First-principles data

r²SCAN+rVV10 with HSE06 band edges gives Zn<sub>Be</sub> in Zn<sub>3</sub>BeTe<sub>4</sub> (No. 215) (optimal growth conditions for forming the defect) an E<sub>f</sub>(q = 0, E<sub>F</sub> = E<sub>VBM</sub>) of -0.08 eV.

r2SCAN predicts that the (10-11) facet of Zr<sub>3</sub>C<sub>2</sub>N (No. 164) (top layer a half-occupied layer of N, then Zr) has a surface formation energy of 2.30 J/m^2.

r²SCAN with HSE06 band edges gives V<sub>Se</sub> in 4M-YSeF (2e (0.16, 0.25, 0.99)) (remark: further charges may be stable) a zero-phonon energy for hole capture at a centre of charge +1 of 2.21 eV, a lattice relaxation energy for hole capture by the +1 charge state of 0.78 eV, a ⟨ħω⟩ (h⁺ capture, initial q = +1) of 25 meV, a lower bound on the electron–phonon coupling strength (Huang–Rhys S) for hole capture at defect charge +1 of 30.9, a ΔE<sub>b</sub> (classical, nonradiative hole capture, q = +1) of 0.67 eV and a peak photon energy emitted if hole capture by the +1 charge state is radiative of 1.44 eV.

r2SCAN gives the (100) facet of B-Ta<sub>2</sub>O<sub>5</sub> (top layer O, then Ta) an outward displacement of the outermost O atoms relative to the slab centre of 0.04 Å.